First-principles data

- amorphous InGaZnO4 network, reaction Ga-O + HCl → Ga-Cl + H-O of one molecule with one Ga-O bond, in the product, attacked Ga[4O] on a representative 1.84 Å bond, leaving O[2Ga, 1Zn] at 115° and 122° to the bond: r2SCAN+rVV10 (remark: a learned potential made the glass; other bonds change too; the molecule falls apart with no barrier; the attacked bond doesn't fully break) Bader charge on the attacked Ga atom 1.92 e, leaving O Bader charge -1.31 e, Bader effective charge of the Cl atom originating from the molecule -0.67 e, net atomic charge of the transferred H from Bader analysis 0.66 e
- amorphous Ga2O3 network, reaction Ga-O + NH3 → Ga-NH2 + H-O of one molecule with one Ga-O bond, precursor complex for attack at the Ga of one GaO4 unit, on a typical 1.88 Å bond whose leaving O is shared by 3 Ga at 123° and 136° to it: r2SCAN+rVV10 (remark: a learned potential made the glass; other bonds change too) Bader charge on the attacked Ga atom 1.92 e, leaving O Bader charge -1.32 e, Bader effective charge of the N atom originating from the molecule -1.39 e, net atomic charge of the transferred H from Bader analysis 0.49 e